DFT results

Calculations on an O atom (bonded to 1 In, 1 Ga and 2 Zn at 1.84 to 2.21 Å) in a-InGaZnO4 at a low density of 4.75 g/cm³ (quenched structure 7, no defects) with r2SCAN with semicore states (remark: such values missed their lab check; a learned potential made the glass) yield a nuclear quadrupole coupling constant C_Q of ¹⁷O of -3.07 MHz.